## Sc2Ni6B (Fm-3m)
DFT-LDA results
remark: doubtful: the average over energy may be far from the value at the Fermi level itself, and can even change the other way
average DOS within approximately ±0.4 eV of the Fermi level: 0.477 states/eV per atom

## Ba2CrNbO6 (Fm-3m), neutral Vac_O defect, 40 atoms per supercell
r2SCAN meta-GGA results
remark: not the ground state
M_tot per cell: 12 μB
highest spin magnetic moment among all atomic sites: 2.919 μB

## 4Hb-TaSe2, Ni_Ta defect (site 2 of 2), on 1 of 12 sublattice sites
rVV10 results
remark: doubtful
M_tot per cell: 1.777 μB

## RhPt5Pd4 (110) surface (P4/mmm), 7.8 Å thick layer
vdW-DF-C09 results
average DOS within approximately ±0.2 eV of the Fermi level: 1.822 states/eV per atom

## Mg2Si2PAs3 (C2), S_P defect, on 1 of 4 sublattice sites
HSE06 hybrid DFT results
computed maximum gap around the Fermi energy: 1.641 eV
computed gap between the highest occupied and lowest unoccupied levels: 0.000 eV

## Mg4Rh2SnGe (P-6m2)
PET-OMat-S (machine-learned potential) results
lowest zone-center optical phonon frequency (negative if imaginary): 73.55 1/cm

## Ca2LaYGa4Ge4 (C2/m)
MACE-MPA-0 (machine-learned potential) results
elastic-constant Debye temperature TD: 306.5 K

## NbAsO5 (100) surface (P4/n), 6.6 Å thick layer
r2SCAN meta-GGA results
surface energy σ: 1.01 J/m2

## Ti2Co5Ag3 (P3m1)
r2SCAN meta-GGA results
remark: doubtful: it includes the strain energy of another functional's geometry
formation energy per atom: 0.29 eV atom⁻¹

## delafossite LaCuO2
optB88-vdW results
computed VBM–CBM gap: 2.59 eV

## Ru2IrCuAl2 (101) surface (P4/mmm), 8.4 Å thick layer
r2SCAN meta-GGA results
workfunction: 4.29 eV

## Sc6As5Se (C2/m)
SOGGA results
formation energy per atom: -1.47 eV atom⁻¹

## Nb2TiMoC4 (100) surface (I-4m2), 8.8 Å thick layer
HISS results
computed VBM–CBM gap: 0.00 eV

## In4GaAlSb6 (C2), Sn substituting for In (site 1 of 4), 1 in 12
DFT (PBEsol) results
substitution energy: 0.09 eV

## TaNb2Mo5 (I4/mmm), Hf_Nb defect, on 1 of 8 sublattice sites
DFT (PBEsol) results
average DOS within approximately ±0.4 eV of the Fermi level: 0.603 states/eV per atom

## LiZnPO4 (I-4), (100) surface, 11.8 Å film
r2SCAN meta-GGA results
IP: 8.02 eV